We ran HSE06 on r2SCAN geometries on an In atom (bonded to 6 O at 2.08 to 2.56 Å) in amorphous InGaZnO4 of low density (5.53 g/cm³) (defect-free, quenched sample 5) (remark: such values missed their lab check, which had only other elements; a learned potential made the glass) and found that its ¹¹⁵In nuclear quadrupole coupling constant (C_Q) is -307 MHz.